DFT results

* 3C-germanium carbide, -1% (001) biaxial strain: revPBE+D3(BJ) energy relative to the unstrained structure 2.752 meV per atom, half-trace of the in-plane stress tensor (compression negative) -3.780 GPa
* Ca2Cd6SiGe [P4mm], -2.4% uniaxial strain along [001]: PBEsol (remark: doubtful) energy relative to the unstrained structure 2.841 meV per atom
* ordered Ge<sub>0.5</sub>Si<sub>0.5</sub>C [P3m1], +1.2% (11-20) biaxial strain: GFN1-xTB (tight binding) energy relative to the unstrained structure 4.353 meV per atom, half-trace of the in-plane stress tensor (compression negative) 4.833 GPa
* ordered Mg<sub>0.2</sub>Hg<sub>0.6</sub>Zn<sub>0.2</sub>Te [Imm2], -0.75% (100) biaxial strain: PBEsol energy relative to the unstrained structure 0.824 meV per atom, half-trace of the in-plane stress tensor (compression negative) -0.516 GPa
* beta-cristobalite SiO2 [I-42d], +1% biaxial strain in the (001) plane, other dimensions held: PW91 energy relative to the unstrained structure 0.317 meV per atom, half-trace of the in-plane stress tensor (compression negative) 0.589 GPa
* h-BN [P63/mmc], +3.6% uniaxial strain along [1-100]: LDA energy relative to the unstrained structure 29.01 meV per atom, stress along the uniaxial loading direction (positive for tension) 29.46 GPa
* chalcopyrite AgAlSe2 [I-42d], -1.5% biaxial strain in the (110) plane: PET-MAD-S 1.6 (machine-learned potential) energy relative to the unstrained structure 2.923 meV per atom, half-trace of the in-plane stress tensor (compression negative) -1.265 GPa
* CoFe<sub>2</sub>Pd [P4/mmm], [100], [001] shear strain component = +4.5%: SevenNet-0 (machine-learned potential) energy relative to the unstrained structure 6.850 meV per atom, shear component of the stress tensor 3.879 GPa
* titanium orthosilicate (TiSiO<sub>4</sub>) [Cmmm], +1.6% (001) biaxial strain: SevenNet-0 (machine-learned potential) energy relative to the unstrained structure 5.504 meV per atom, half-trace of the in-plane stress tensor (compression negative) 5.762 GPa
* In5Sc3N8 [Cmm2], -1.5% biaxial strain in the (010) plane: PBEsol energy relative to the unstrained structure 4.949 meV per atom, half-trace of the in-plane stress tensor (compression negative) -3.367 GPa
* STeW [P-6m2], uniaxial [1-100] strain of +3%: PET-OMat-S+D3(BJ) (machine-learned potential) energy relative to the unstrained structure 9.499 meV per atom, stress along the uniaxial loading direction (positive for tension) 4.754 GPa
* Br<sub>2</sub>Ge<sub>3</sub>I<sub>4</sub> [P-3m1], +1% (0001) biaxial strain: LDA energy relative to the unstrained structure 0.901 meV per atom, half-trace of the in-plane stress tensor (compression negative) 0.494 GPa
* Al<sub>2</sub>FeLa<sub>3</sub>O<sub>9</sub> [P-3m1], [1-100], [11-20] shear strain component = +1.8%: CHGNet 0.3.0 (machine-learned potential) energy relative to the unstrained structure -1.009 meV per atom, shear component of the stress tensor 1.447 GPa
* In2GeSiO7 [Cm], +2.4% biaxial strain in the (001) plane: SevenNet-l3i5 (machine-learned potential) energy relative to the unstrained structure 7.251 meV per atom, half-trace of the in-plane stress tensor (compression negative) 3.752 GPa
* Ba<sub>2</sub>O<sub>9</sub>SrTi<sub>3</sub> [Cmmm], +2.4% axial strain along [100] at fixed cross-section: rigid-ion Morse (force field) energy relative to the unstrained structure 6.629 meV per atom, stress along the uniaxial loading direction (positive for tension) 6.857 GPa
* ordered Ga<sub>0.6</sub>Al<sub>0.4</sub>As<sub>0.2</sub>Sb<sub>0.8</sub> [Imm2], [100], [001] shear strain component = +2.25%: PET-OMat-S (machine-learned potential) energy relative to the unstrained structure 1.722 meV per atom, shear component of the stress tensor 0.852 GPa